{"compound": "tetragonal MnK2FCl4", "space_group": "No. 123", "method": "DFT-r2SCAN", "net magnetization [μB/atom]": 0.50}
{"compound": "tetragonal FeUAs2", "space_group": "No. 129", "system": "+1% [100] uniaxial strain", "method": "PBEsol+SOC", "net magnetization [μB/atom]": 0.03}